Simulation summary

Ir3InB (R-3m) by BEEF-vdW (remark: doubtful: it includes the strain energy of another functional's geometry) -> formation energy -0.13 eV/atom
Sc6AlGaO (P42/mmc) by SCAN (remark: doubtful: it includes the strain energy of another functional's geometry) -> formation energy -1.02 eV/atom
ZrMoSnSe$_6$ (P3m1, trigonal) by rev-vdW-DF2 -> formation energy -0.64 eV/atom
Hf$_2$Co$_6$C (Fm-3m, cubic) by DFT (LDA) (remark: doubtful: it includes the strain energy of another functional's geometry) -> formation energy -0.47 eV/atom
scheelite HfGeO$_4$ by DFT (LDA) (remark: doubtful: it includes the strain energy of another functional's geometry) -> formation energy -3.01 eV/atom
Ga$_2$SSe$_2$ (Immm, orthorhombic) by DFT-r2SCAN -> formation energy -0.45 eV/atom
BaMgTe2 (P4/mmm) by DFT-HSE06 -> formation energy -1.25 eV/atom
Mg$_4$Pd$_2$GaAl (P-6m2, hexagonal) by r2SCAN+rVV10 (remark: doubtful: it includes the strain energy of another functional's geometry) -> formation energy -0.50 eV/atom
PbMgSe$_2$ (Pmc2$_1$, orthorhombic) by DFT-HSE06 -> formation energy -0.92 eV/atom
AlNbCN (P-6m2) by vdW-DF3-opt2 -> formation energy -0.71 eV/atom
MgZrTe2 (P63/mmc) by vdW-DF2 -> formation energy -0.68 eV/atom
CaRh3Ge2 (P6/mmm) by DFT (LDA) (remark: doubtful: it includes the strain energy of another functional's geometry) -> formation energy -0.73 eV/atom
NbW$_2$S$_8$ (P-3m1, trigonal) by vdW-DF2 (remark: doubtful: it relaxed to a cell whose proportions differ from the given one's by over 8%) -> formation energy -0.72 eV/atom
Re3S2Se2Te2 (P3m1) by optB88-vdW (remark: doubtful: it includes the strain energy of another functional's geometry) -> formation energy 0.03 eV/atom
U$_2$Pd$_2$Sn (P4/mbm, tetragonal) by DFT (LDA) (remark: doubtful: it includes the strain energy of another functional's geometry) -> formation energy -0.07 eV/atom
RbK2Tl3I6 (#12) by vdW-DF-C09 (remark: doubtful: it includes the strain energy of another functional's geometry) -> formation energy -1.45 eV/atom